First-principles data

compound & space group & case & method & binding energy (BE) of one additional O atom [eV] & ΔV$_{rel}$(O_i) [Å³] & Δμ$_{tot}$ of the cell upon incorporation of a single O atom [μ_B] \\
\hline
Pb$_3$SnTe$_4$ & No. 123 & interstitial O atom (O$_\text{i}$) & r²SCAN+rVV10 & 0.89 & 17.7 & 0.00 \\
Cu$_3$Ag & No. 129 & interstitial O atom (O$_\text{i}$) & r²SCAN & 0.53 & 11.3 & 0.00 \\